SCAN predicts that Mg2SSe [P3m1, No. 156] has a calculated energy band gap of 3.28 eV. DFT (PBE) gives a (0 1 0)-oriented surface of CaV2O6 (calcium metavanadate) [C2/m, No. 12] (film 7.3 angstroms in thickness) a calculated energy band gap of 2.90 eV. DFT (PBE) predicts that the (100) surface of PtPdSi2 [Pmn21] (5.3 Å film) has a work function φ of 4.69 eV. PET-OMat-S (machine-learned potential) predicts that the point defect P_{Se} in Sn2S3Se [Imm2, No. 44] (site fraction 1/4) has a substitutional energy of 1.56 eV. PET-OMat-S+D3(BJ) (machine-learned potential) gives In3GaS4 [P3m1, No. 156] a heat of formation of -0.61 eV atom⁻¹. DFT (PBEsol) gives an isolated sheet of BP (boron monophosphide) an EA of 4.30 eV. PBE0@PBE gives an isolated sheet of BiSbS3 [R3m, No. 160] (number of layers: 1) (remark: doubtful) an EA of 4.69 eV. MACE-MPA-0 (machine-learned potential) gives ZnSnTe3(11-20) surface [R3m, No. 160] (film 6.3 angstroms in thickness) an E_surf of 0.16 J m⁻². DFT-LDA predicts that a sheet of CaHBr [P4/nmm] (1 layer) has a calculated energy band gap of 3.92 eV. PET-OMAD-S (machine-learned potential) gives Sb4Se3Te3 [C2/m, No. 12] a V/N of 29.3 Å3/atom. DFT (PBE) gives an isolated sheet of 3R-tungsten(IV) sulfide (number of layers: 1) an EA of 3.75 eV. PBE+D3(BJ) predicts that chalcopyrite copper indium selenide(1 1 0) surface (film 8.3 angstroms in thickness) has an EA of 4.18 eV. Experiment gives CuInSe2 (chalcopyrite, I-42d) an electron affinity of 4.6 eV (p-type).